Ga dangling bond (backed by three N) with Ge in place of the Ga near the interface of SiO2 on the polar faces of GaN, interface 1 (SiO2 on Ga-polar GaN(0001)), 0.7 Å into the GaN / TASK (remark: one site in one model; the same calculation in HSE06 missed its lab check) / energy of the +2/+1 transition level relative to the valence-band edge of GaN: 0.62 eV / energy of the +1/0 transition level relative to the valence-band edge of GaN: 1.40 eV
Ta(CH3)3Cl(a) → Ta(CH3)3(a) + Cl(a) on the Al-terminated (110) face of Al3Ta / optB88-vdW//rev-vdW-DF2 (remark: the same calculation in rev-vdW-DF2 missed its lab check) / energy barrier for the surface reaction from the adsorbed initial state: 0.49 eV
gas-phase ion-pair formation e⁻ + GaMe2(CH2Ph) → GaMe2⁺ + CH2Ph⁻ + e⁻ / r2SCAN-D4//ωB97X-D3(BJ) (remark: not checked against measurements) / 0 K thermochemical threshold energy: 7.70 eV
baddeleyite-type hafnium(IV) oxide, P atom occupying an O lattice site, at the O site with 4 Hf neighbors (average distance 2.20 Å), spin moment 0 μB in the +5 charge state and 1 μB in the +4 charge state, with the +5 charge state in a metastable structure / DFT-r2SCAN (remark: it has rearranged away from the named sites; one charge is never the lowest (negative U); an unsure charge correction; such values missed their lab check) / E_rel (q = +5, from the q = +4 geometry): 1.72 eV / E_rel (q = +4, from the q = +5 geometry): 2.41 eV
beta-trisilicon tetranitride, C interstitial defect, charge +1, C1 symmetry, atom: the defect's C, with 2 N and 1 Si as neighbours / DFT-r2SCAN / Einstein wavenumber ν̃_E in the stiffest direction with the remaining atoms held fixed: 1135 cm⁻¹ / ν̃_E (intermediate-stiffness axis, all other atoms fixed): 786 cm⁻¹ / Einstein wavenumber along the softest principal axis (all other atoms fixed): 434 cm⁻¹
clean (100) surface of silicon with p(2×2) ordering of buckled dimers, surface Si atom (bonded to 3 Si, and to Al of the adsorbate; 0.2 Å below the adsorbate-free surface's top heavy atom) beside reacted AlMe2(OiPr) (split into C4H10AlO (on Si) and CH3 (on Si)), adsorbed at an areal density of 0.85/nm² / r2SCAN+rVV10 (remark: other products may be lower) / shortest Si-Si bond distance: 2.37 Å / d_max(Si–Si): 2.43 Å / Si–Al bond length to the adsorbate: 2.39 Å
gas-phase reaction InMe2(CH2SiMe3) → InMe2 + CH2SiMe3 / PBE0-D3(BJ) (remark: not checked against measurements) / bond dissociation enthalpy (BDE) at 298 K: 262.9 kJ mol⁻¹ / entropy of reaction, ΔS_rxn (T = 298 K, P = 1 bar): 189 J/(mol K)
Gd- and F-doped o-HfO2 (Pca2₁), Gd on 3.12% of cation sites and F on 1.56% of anion sites, cell and ions relaxed to zero stress, single Hf31GdO63F SQS cell, single-domain state, 1 along the long axis, 3 along P measured from the fluorite phase / DFT-r2SCAN (remark: not checked against measurements) / piezoelectric coefficient d33: -1.7 pm/V / piezoelectric coefficient d31: -3.6 pm/V / piezoelectric coefficient d32: -1.7 pm/V / piezoelectric coefficient d15: -3.3 pm/V / piezoelectric coefficient d24: 6.6 pm/V / effective piezoelectric coefficient d33,f of a clamped film along c: -3.22 pm/V
indium gallium zinc oxide in P2/m, N interstitial defect, cation-ordered structure, total magnetic moment 0 μB for q = +5 and 1 μB for q = +4 / HISS (remark: one charge is never the lowest (negative U); an unsure charge correction; such barriers missed their lab check, and real ones can be far lower) / classical electron trapping barrier from configuration-coordinate potential energy curves, defect charge +5 before capture: 1.14 eV / Marcus barrier for electron capture in charge state +5: 0.31 eV / classical hole trapping barrier from configuration-coordinate potential energy curves, defect charge +4 before capture: 0.20 eV / ΔEb for h⁺ capture (Marcus), initial charge state +4: 0.16 eV
threefold-coordinated Ge with two Si and one Ge neighbours and an unpaired dangling bond, near SiO2 on relaxed Si0.25Ge0.75(001), 1.4 Å into the Si0.25Ge0.75 from interface 1, total charge 0, reaction: Ge• + H2 → Ge-H + H / r2SCAN + harmonic transition-state theory (remark: one path at one site in one model; the released atom ends up bonded, not free; only H's modes are counted; no tunnelling; the same calculation in HSE06 missed its lab check) / forward H/D kinetic isotope effect at 125 °C: 4.9 / forward H/D kinetic isotope effect at 400 °C: 2.9 / hydrogen/deuterium rate ratio of the back reaction at 125 °C: 3.9 / hydrogen/deuterium rate ratio of the back reaction at 400 °C: 2.2
polar orthorhombic (Pca21) Hf0.5Zr0.5O2 with Zn on 3.12% of the cation sites and compensating vacancies on 1.56% of the O sites, stress-free, one quasi-random Zr16Hf15ZnO63 cell, lowest unconstrained path found for polarization reversal in 32 formula units / DFT-PBEsol (remark: not checked against measurements) / ferroelectric switching energy barrier: 36.7 meV per formula unit
free-standing (100) slab of nonpolar orthorhombic (Pbcn) ZrO2 with 8 cation layers, pristine surface, indexed using lattice parameters 5.0, 5.6 and 5.2 Å / HSE06 on r2SCAN+rVV10 geometries (remark: not checked against measurements; the Pbcn crystal isn't quite a minimum; it may have no barrier to the lower form; only metastable; the k-mesh can miss a band edge) / electron affinity from the bulk CBM, averaged over both surfaces: 2.57 eV
dissociation of adsorbed CH2 into adsorbed CH and H on Mo/N-terminated β-Mo2N(001) / harmonic transition-state theory on r2SCAN+rVV10//rev-vdW-DF2 (remark: the same calculation in rev-vdW-DF2 missed its lab check on barriers) / log10 of the forward rate coefficient in s⁻¹ at 200 °C: 12.5 / log10 of the forward rate coefficient in s⁻¹ at 300 °C: 12.6 / log10 of the forward rate coefficient in s⁻¹ at 400 °C: 12.6 / log10 of the reverse rate coefficient in s⁻¹ per surface site at 300 °C, for unit coverages of the reacting species: 6.9
bare Cu(111), reaction Hf(NMe2)4 → C8H23HfN4* + H* (by C-H scission; Hf(NMe2)4 = tetrakis(dimethylamido)hafnium) at a full inhibitor layer of ethanethiol (bound by EtSH → C2H5S* + ½ H2; 6.1 per nm²), less one molecule per cell,, 1.48 nm² cell / optB88-vdW//r2SCAN+rVV10 (remark: not checked against measurements; a product has no bond to the surface, and might desorb) / reaction energy from the separated reactants to the adsorbed products: 0.03 eV
K/Ta co-substituted Sr3Ti2O7 (Ruddlesden-Popper phase, 1 K replacing Sr and 1 Ta replacing Ti in 2 f.u.), lowest arrangement found, stress-free, space group C2, the ideal Ruddlesden-Popper cell's axes a ≤ b, single domain at 0 K and fixed strain / DFT (LDA) (remark: the same calculation in r2SCAN+rVV10 missed its lab check; the cell is polar, so this may be a frozen ferroelectric's response; its symmetry isn't settled) / εr along b between E = −1 and +1 MV/cm: 104 / electric-field-induced polarisation in the b direction under 1 MV/cm: 9.11 μC cm⁻² / energy stored per unit volume in a 1 MV/cm field parallel to b: 4.18 J/cm³
ruthenium (0001) bearing a complete H adlayer in the fcc positions, O atom (in HO4Ru; bonded to Ru, and to 3 Ru of the surface) of reacted RuO4 (turned into HO4Ru (with H from the slab, on Ru)), adsorbed at an areal density of 0.99/nm² / PBEsol ΔSCF on r2SCAN+rVV10 geometries (remark: its lab check passed, but had no case like this; other products may be lower) / O 1s binding energy (referenced to the Fermi level, calibrated to one measured line): 531.11 eV